irarsite (IrAsS) [P213] by HSE06 hybrid DFT -> enthalpy of formation -0.80 eV/atom
Pt3AuZn2 [P4/mmm] by HSE06 hybrid DFT (remark: doubtful: it includes the strain energy of another functional's geometry) -> enthalpy of formation -0.49 eV/atom
PtPd3Te4Se4 [Cm] by r²SCAN+D3(BJ) -> enthalpy of formation -0.36 eV/atom
MgTaIr2 [P4/mmm] by optB86b-vdW (remark: doubtful: it includes the strain energy of another functional's geometry) -> enthalpy of formation -0.56 eV/atom
ZrGa2 [Cmmm] by DFT (PBEsol) -> enthalpy of formation -0.64 eV/atom
Sr6RhSb2 [P-62m] by r2SCAN meta-GGA -> enthalpy of formation -0.73 eV/atom
In2VO5 [Cmcm] by HSE06 hybrid DFT (remark: doubtful: it includes the strain energy of another functional's geometry) -> enthalpy of formation -1.92 eV/atom
Ba2TaN3 [C2/c] by rev-vdW-DF2 (remark: doubtful: it includes the strain energy of another functional's geometry) -> enthalpy of formation -1.34 eV/atom
Na2RaSnSe4 [I-42m] by DFT (PBEsol) -> enthalpy of formation -1.08 eV/atom
Y3SnTe2 [Immm] by r2SCAN meta-GGA -> enthalpy of formation -1.43 eV/atom
NaAg2AsO4 [I-42m] by DFT (PBEsol) -> enthalpy of formation -0.96 eV/atom
Hf2RhAu3 [P4mm] by DFT (PBEsol) -> enthalpy of formation -0.70 eV/atom